First-principles data

| Compound | Space group | System | Functional | Remark | Result |
|---|---|---|---|---|---|
| one helium atom introduced into the amorphous Ta₂N structure | - | in one cell, at the highest saddle of the easiest endless path, with nearby atoms Ta 1.82, Ta 2.05, Ta 2.19 Å away | r2SCAN meta-GGA | a learned potential made the glass | Bader charge of He -0.13 e; rough partial volume of He 6.2 Å³; largest displacement of a host atom (one of Ta) 0.38 Å |
| WN | Pm3̄m | He interstitial, most stable site, He next to 6 N | r2SCAN meta-GGA | - | Bader charge of He -0.06 e; Bader volume of He 4.0 Å³ |
| AlTi | P4/mmm | He interstitial, most stable site, He next to 1 Ti and 4 Al | r2SCAN meta-GGA | run without spin, though r2SCAN would give the crystal moments | Bader charge of He -0.23 e; Bader volume of He 4.4 Å³ |
| Ni₃Si | Pm3̄m | one He atom captured by the Si monovacancy, He next to 12 Ni | r2SCAN meta-GGA | - | Bader charge of He -0.09 e; Bader volume of He 5.0 Å³ |